Computed values

- rhombohedral double perovskite Ba2BiTaO6, Pd-on-Bi substitution, 1 in 4: DFT-PBEsol (remark: doubtful) net spin moment of the cell 0.388 μB, largest spin moment on one atom 0.240 μB
- Y5Bi4Se (space group I4/m): DFT (r2SCAN) energy of formation -1.31 eV/atom